compound; space group; case; theory; density of states within about 0.4 eV of the Fermi level [states/eV per atom]
W₃Rh₅; Amm2, #38; Nb dopant on a W site (Nb_W) (site 1 of 3), substitution level 1/12; PBEsol; 0.752
Ti7MoC4; R3m; neutral C vacancy (next to 6 Ti), 24-atom cell; r2SCAN+SOC; 0.744